NaTaO$_3$(001) (orthorhombic perovskite type)–CuPd(110) interface | r2SCAN+rVV10 (remark: this method failed a lab check: a work of adhesion's change between two substrates) | ideal work of separation 0.920 J m-2 | W$_{ad}$ (capped at 2γ_metal) 0.922 J m-2 | angle of contact 122 °
orthorhombic BaSiO$_3$(001) with a L12 CuAu$_3$(100) overlayer | r2SCAN+rVV10 (remark: this method failed a lab check: work of separation) | ideal work of separation 0.816 J m-2